First-principles data

1. brookite cell of 8 TiO2 units with germanium on 5 of its titanium sites, single quasirandom supercell with P1 symmetry at zero stress: HSE06 on r2SCAN+rVV10 geometries (remark: not checked against measurements; the brookite cell's phonons weren't tested) computed E_gap 4.33 eV
2. Ru on Ni's site in amorphous Ni50Zr50, mean over sites: r2SCAN (remark: this method missed its lab check; a learned potential made the glass; only 1 site gave a value; sites were chosen for an easy hop of the host's atom) activation energy of the vacancy hop relative to that of Ni itself (difference in barriers minus vacancy binding) 0.09 eV
3. the gas-phase reaction HfCpCl3 + B(OH)(OSiH3)2 → Hf(OB(OSiH3)2)CpCl2 + HCl, second reactant: a molecular model of boron's hydroxyl; surface modeled: silica: ωB97M-V//ωB97X-D3(BJ) (remark: not checked against measurements) molar reaction enthalpy ΔrH at T = 298 K 9.3 kJ mol⁻¹, Gibbs free energy change for the reaction at 100 °C and 1 bar 22.7 kJ mol⁻¹, Gibbs free energy change for the reaction at 200 °C and 1 bar 27.3 kJ mol⁻¹, Gibbs free energy change for the reaction at 300 °C and 1 bar 31.9 kJ mol⁻¹, Gibbs free energy change for the reaction at 400 °C and 1 bar 36.6 kJ mol⁻¹
4. monoclinic P21/c ZrO2 co-doped with Sc (6.25%) and Ta (6.25%) on the cation sublattice, σ = 0, single SQS configuration, Zr28Sc2Ta2O64: HSE06 on r2SCAN+rVV10 geometries (remark: not checked against measurements) highest occupied level relative to that of the polar Pca2_1 phase, aligned at the anions 0.00 eV, CBM position referenced to the CBM of the polar Pca21 phase, using anion alignment -0.18 eV
5. single-layer WS2 stacked on polar single-layer Al2Se3 with the α-In2Se3 structure, commensurate 2×2/√3×√3 heterobilayer, twist angle 30°, strain applied to the polar layer, whose dipole points away from WS2 on its 6-fold coordinated face: HSE06-D3(BJ) on r2SCAN+rVV10 geometries (remark: not checked against measurements) electrostatic potential jump across the slab, top minus bottom vacuum -2.038 V
6. bare TiN(100) surface, reaction Ru(C6H6)(chd) → Ru(chd)* + C6H6* (Ru(C6H6)(chd) = (benzene)(1,3-cyclohexadiene)ruthenium) at a full inhibitor layer of acetic acid (bound by AcOH → C2H3O2* + ½ H2; 5.6 per nm²), less one molecule per cell,, in-plane cell area 1.78 nm², pressure of the gas 10 Pa: transition-state theory on rev-vdW-DF2//r2SCAN+rVV10 (remark: not checked against measurements; a by-product's leaving isn't counted; from a constrained structure, not a true saddle; its electronic state is in doubt; the product can fall back, so it assumes a further step that takes 1 s; with estimated vibrations) log10 of the site-normalised net rate (s⁻¹) at 150 °C, parallel reactions not considered -5.7, log10 of the site-normalised net rate (s⁻¹) at 250 °C, parallel reactions not considered -7.1, log10 of the site-normalised net rate (s⁻¹) at 350 °C, parallel reactions not considered -8.0
7. Cu2LuSi2 [I4/mmm], geometry optimized at the r²SCAN level: HSE06 resistivity–mean free path product for transport along a, constant-λ approximation 18.2 ×10⁻¹⁶ Ω m², ρ₀λ product along c (constant mean free path approximation) 18.9 ×10⁻¹⁶ Ω m², ρλ product (constant mean free path, from the direction-averaged conductivity) 18.4 ×10⁻¹⁶ Ω m²
8. reaction Ru(cyclo[C(CH(CH3)2)CHCHC(CH2)CHCH])(tmm)* → Ru(tmm)* + cyclo[C(CH(CH3)2)CHCHC(CH2)CHCH]* on Ru(0001), tmm: trimethylenemethane: rev-vdW-DF2 (remark: this method missed its lab check; close to its periodic image, so may depend on the cell's size; the barrier may be too low, as DFT didn't follow the whole path) activation energy from the adsorbed reactant 0.63 eV
9. amorphous 3:1:2 indium-gallium-zinc oxide, O atom (bonded to 2 In and 1 Zn; 3.40 Å from the defect) at interstitial H (charge +1; as a hydroxyl; nearest metals Zn at 2.3 Å, Ga at 2.4 Å, Zn at 2.7 Å, In at 2.8 Å and Ga at 2.9 Å): r2SCAN (remark: such values missed their lab check; a learned potential made the glass) ¹⁷O quadrupolar coupling constant C_Q 5.15 MHz, electric field gradient asymmetry parameter 0.54
10. glassy Si2N2O, reaction Si-N + HF → Si-F + H-N of one molecule with one Si-N bond, lowest among the bonds of this kind examined: r2SCAN+rVV10 (remark: barely checked against measurements; a learned potential made the glass; probably about 0.2 eV too low, to judge by coupled cluster on molecules; the molecule may have easier ways to react; the attacked bond doesn't fully break) transition state energy ETS (referenced to the free gas and pristine glass) -0.05 eV
11. reaction Rh(acac)(cod)* → Rh(cyclo[CH2CH2CHCHCH2CHCHCH])(acac)* + H* on Rh(111) precovered with 2.5 CH3 per nm², 1.57 nm² cell, acac: acetylacetonate, cod: 1,5-cyclooctadiene: harmonic transition-state theory on rev-vdW-DF2 (remark: this method missed its lab check on clean surfaces' barriers; the layer rearranges into a higher form than its reference, and a lower one may exist; the search may have missed a lower arrangement of the layer; may be too fast, as any rise to the separated fragments isn't counted) log10 kf(200 °C) in s⁻¹ 5.0, log10 kf(300 °C) in s⁻¹ 6.4, log10 kf(400 °C) in s⁻¹ 7.4
12. loss of H2O from SnCl2(OH2) to give SnCl2 in the gas phase: ωB97M-V//ωB97X-D3(BJ) (remark: not checked against measurements) bond dissociation energy at 0 K 0.66 eV
13. hydroxylated β-Ga2O3(010), with 5.8 terminal OH and 5.8 bridging OH per nm², after replacing 0.7 OH per nm² by Br, 1.37 nm² cell: HSE06//r2SCAN+rVV10 valence band maximum of the slab's upper half relative to vacuum -7.76 eV, CBM of the slab's upper half vs. vacuum -3.40 eV
14. 4H-SiC, Cu dopant on a C site (Cu_C), Wyckoff 2a site, 4-fold coordinated by Si, mean neighbour distance 1.89 Å: r2SCAN net atomic charge of Cu from Bader analysis, defect charge state +3 -0.37 e, net atomic charge of Cu from Bader analysis, defect charge state +2 -0.88 e, net atomic charge of Cu from Bader analysis, defect charge state -2 -2.07 e
15. amorphous In-Ga-Zn oxide (In:Ga:Zn = 2:1:2), O atom (bonded to 3 In and 1 Zn at 2.03 to 2.32 Å), defect-free, quenched sample 1: r2SCAN with semicore states (remark: such values missed their lab check; a learned potential made the glass; the sign means little, as η is near 1) ¹⁷O quadrupolar coupling constant C_Q -1.83 MHz
16. amorphous SiO2 terminated with free OH groups at 1.4 per nm², etch step (*O)3SiF + HF(g) + HF(g) → (*O)2SiF2 + *OH + HF(g) (HF breaking the Si-O back bond, with a second HF as the proton's relay), reacting Si: initial d(Si-F) = 1.58 Å, d(Si-O) = 1.62, 1.64, 1.66 Å, 1.66 Å bond broken, 1.45 nm² supercell: rev-vdW-DF2//r2SCAN+rVV10 (remark: r2SCAN+rVV10 missed its lab check on barriers; a lower adsorbed state, with the proton already passed, may exist; one patch of a glass that a learned potential made; one site of one small amorphous model; the surface is metastable, as it has a lower form) barrier height ΔE‡ above the adsorbed pre-reaction complex 0.93 eV